[PBEsol] Hf₅Ru₄Zn (P4/mmm, #123): bulk modulus = 189 GPa
[SevenNet-0 (machine-learned potential)] Mg₆Zn₂SeS₅Te₂ (Fmm2, #42): bulk modulus = 46 GPa
[PBEsol] In₂Al₃P₃As₂ (Cm, #8): bulk modulus = 73 GPa
[r²SCAN] CaNiPd₃Ga₆ (P6̄m2, #187): bulk modulus = 114 GPa
[MACE-MPA-0 (machine-learned potential)] PdPt2Zn2O8 (C2): bulk modulus = 122 GPa
[PET-OMat-S (machine-learned potential)] Hf₂TiN₂ (C2/m, #12): bulk modulus = 199 GPa
[PBEsol] SrAuGa₂Sn (Imm2, #44): bulk modulus = 63 GPa
[PBEsol] TaRuO₄ (I4₁md, #109) (remark: doubtful): bulk modulus = 262 GPa